First-principles data

FePbF6 [Fm-3m, no. 225] was studied in r2SCAN, where its calculated density equals 4.358 g/cc, its ⟨d_NN⟩ equals 1.948 Å, its a-axis length equals 8.314 Å and its avg. NN distance at the Pb site (6 neighbors) equals 2.252 Å.
Within r2SCAN+rVV10, ordered ZnS0.75Te0.25 [Pmm2, no. 25] is found to have a calculated density of 4.627 g/cc, a ⟨d_NN⟩ of 2.423 Å, an a-axis length of 4.062 Å, a unit cell dimension b of 8.079 Å, a cell length c of 5.307 Å and a mean bond length at the S site for 4-fold coordination of 2.398 Å.
CuSc3As2Te2 [P-4m2, no. 115] was studied in HSE06, where its calculated density equals 4.247 g/cc, its ⟨d_NN⟩ equals 2.638 Å, its a-axis length equals 4.401 Å, its cell length c equals 12.18 Å and its avg. NN distance at the Sc site (4 neighbors) equals 2.694 Å.
Within r2SCAN, Co2RhAl [P4/mmm, no. 123] is found to have a calculated density of 8.241 g/cc, a ⟨d_NN⟩ of 2.537 Å, an a-axis length of 3.588 Å, a cell length c of 3.877 Å and an avg. NN distance at the Co site (12 neighbors) of 2.607 Å.
V2Mo3 [Fmmm, no. 69] was studied in r2SCAN, where its calculated density equals 8.880 g/cc, its ⟨d_NN⟩ equals 2.660 Å and its mean bond length at the Mo site for 8-fold coordination equals 2.667 Å.
Within PBEsol, CuSnSb2 [Cmmm, no. 65] is found to have a calculated density of 7.493 g/cc, a ⟨d_NN⟩ of 2.666 Å, an a-axis length of 5.690 Å, a unit cell dimension b of 8.314 Å, a cell length c of 3.989 Å and an avg. NN distance at the Cu site (6 neighbors) of 2.686 Å.
Ba2OsH6 [Fm-3m, no. 225] was studied in HSE06, where its calculated density equals 6.025 g/cc, its ⟨d_NN⟩ equals 1.982 Å, its a-axis length equals 8.037 Å and its avg. NN distance at the Os site (6 neighbors) equals 1.732 Å.
Within r2SCAN, Zr2Si3C4Ge [I-4m2] is found to have a calculated density of 4.442 g/cc, a ⟨d_NN⟩ of 2.028 Å, an a-axis length of 3.380 Å, a cell length c of 25.35 Å and an avg. NN distance at the Zr site (4 neighbors) of 2.180 Å.
Within r2SCAN+rVV10, SnSc4Te7 [P-3m1, no. 164] is found to have a calculated density of 5.423 g/cc, a ⟨d_NN⟩ of 2.919 Å, an a-axis length of 4.180 Å, a cell length c of 24.12 Å and an avg. NN distance at the Sc site (6 neighbors) of 2.951 Å.
Within r2SCAN, NaGaIn2F6 [R-3m, no. 166] is found to have a calculated density of 4.898 g/cc, a ⟨d_NN⟩ of 2.157 Å, an a-axis length of 5.933 Å, a cell length c of 14.56 Å and a mean first-shell distance at the F site of 1.905 Å.
RbAlSi [P-6m2, no. 187] was studied in r2SCAN, where its calculated density equals 2.561 g/cc, its ⟨d_NN⟩ equals 2.904 Å, its a-axis length equals 4.245 Å, its cell length c equals 5.839 Å and its avg. NN distance at the Rb site (18 neighbors) equals 3.956 Å.
Within r2SCAN, Ag2SnTe3 [Cmc21, no. 36] is found to have a calculated density of 5.896 g/cc, a ⟨d_NN⟩ of 2.768 Å, an a-axis length of 13.65 Å, a unit cell dimension b of 7.881 Å, a cell length c of 7.513 Å and an avg. NN distance at the Sn site (4 neighbors) of 2.800 Å.
Within r2SCAN, Hf2RhAl3 [R-3m, no. 166] is found to have a calculated density of 8.992 g/cc, a ⟨d_NN⟩ of 2.719 Å, an a-axis length of 5.252 Å, a cell length c of 12.54 Å and an avg. NN distance at the Rh site (6 neighbors) of 2.582 Å.
Within PBEsol, Ge2SSeTe2 [Imm2] is found to have a calculated density of 5.998 g/cc, a ⟨d_NN⟩ of 2.647 Å, an a-axis length of 3.325 Å, a unit cell dimension b of 12.93 Å, a cell length c of 6.589 Å and an avg. NN distance at the Ge site (7 neighbors) of 2.779 Å.
AgZn2AlSe4 [I-42m, no. 121] was studied in r2SCAN, where its calculated density equals 5.101 g/cc, its ⟨d_NN⟩ equals 2.443 Å, its a-axis length equals 5.812 Å, its cell length c equals 11.21 Å and its avg. NN distance at the Zn site (4 neighbors) equals 2.469 Å.
Experiment gives CsI3 (Pnma) a density of 4.47 g/cm³. CsI3 [R-3m, no. 166] was studied in r2SCAN, where its calculated density equals 4.375 g/cc, its ⟨d_NN⟩ equals 3.197 Å, its a-axis length equals 6.983 Å, its cell length c equals 13.85 Å and its mean first-shell distance at the I site equals 2.932 Å.
Within r2SCAN, MgCd3Pb2O8 [R-3m, no. 166] is found to have a calculated density of 7.678 g/cc, a ⟨d_NN⟩ of 2.129 Å, an a-axis length of 6.457 Å, a cell length c of 16.24 Å and an avg. NN distance at the Pb site (4 neighbors) of 2.092 Å.
ZnHg3SeTe3 [R3m] was studied in r2SCAN, where its calculated density equals 7.301 g/cc, its ⟨d_NN⟩ equals 2.644 Å, its a-axis length equals 8.997 Å, its cell length c equals 10.99 Å and its avg. NN distance at the Zn site (4 neighbors) equals 2.621 Å.
Sr2La2O2S3 [C2/m, no. 12] was studied in r2SCAN, where its calculated density equals 4.233 g/cc, its ⟨d_NN⟩ equals 2.483 Å, its a-axis length equals 13.65 Å, its unit cell dimension b equals 4.140 Å, its cell length c equals 10.56 Å and its β angle of the conventional unit cell equals 130.2 deg.
Within HSE06, ZnTlAlSe2STe [P1, no. 1] is found to have a calculated density of 5.363 g/cc, a ⟨d_NN⟩ of 2.421 Å, an a-axis length of 5.639 Å, a unit cell dimension b of 5.665 Å, a cell length c of 7.030 Å and a mean bond length at the Se site for 3-fold coordination of 2.528 Å.
Experiment gives IrAl (Pm-3m) a density of 13.709 g/cm³ (X-ray). IrAl [P4/mmm, no. 123] was studied in r2SCAN, where its calculated density equals 13.55 g/cc, its ⟨d_NN⟩ equals 2.593 Å, its a-axis length equals 2.996 Å, its cell length c equals 2.991 Å and its avg. NN distance at the Ir site (4 neighbors) equals 2.593 Å.
Ag2Au2TeSe [Cmm2] was studied in r2SCAN+D3(BJ), where its calculated density equals 8.918 g/cc, its ⟨d_NN⟩ equals 2.558 Å, its a-axis length equals 7.795 Å, its unit cell dimension b equals 8.453 Å, its cell length c equals 4.613 Å and its mean bond length at the Ag site for 6-fold coordination equals 2.817 Å.
Within r2SCAN, CdSc2Ag [P4/mmm, no. 123] is found to have a calculated density of 6.165 g/cc, a ⟨d_NN⟩ of 2.980 Å, an a-axis length of 3.427 Å, a cell length c of 7.113 Å and an avg. NN distance at the Sc site (14 neighbors) of 3.205 Å.
In the lab, SiC (P63mc) shows a density of 3.2 g/cm³ (2H wurtzite, single crystal, X-ray density, X-ray diffraction) and a = 3.081, c = 5.039 Å (α, wurtzite). Within r2SCAN, 2H-SiC (initial structure: wurtzite) is found to have a calculated density of 3.223 g/cc, a ⟨d_NN⟩ of 1.882 Å, an a-axis length of 3.074 Å, a cell length c of 5.047 Å and a minimum pair distance r_min around Si sites of 1.882 Å.